Simulation summary

beta-silicon nitride, Ti dopant on a Si site, charge -1, spin 1/2, about Cs symmetry, nucleus: Si with 4 N at 1.67 to 1.76 Å, 2.97 Å from the atom with the most spin by DD-PBE0 on HSE06 geometries -> local spin population from Voronoi analysis 0.006 electrons
alpha-quartz silica [No. 154], Fe dopant on a Si site, charge 0, spin 2, about C2 symmetry, nucleus: Si with 4 O at 1.60 to 1.62 Å, 3.2 Å from the atom with the most spin, mean of 2 alike by r2SCAN on HSE06 geometries -> local spin population from Voronoi analysis 0.015 electrons